Simulation summary

According to r²SCAN, quasi-harmonic to first order, ScPtAl [Pnma, orthorhombic] has a thermal expansion along c at 300 K by r2SCAN of 10.0 10⁻⁶/K.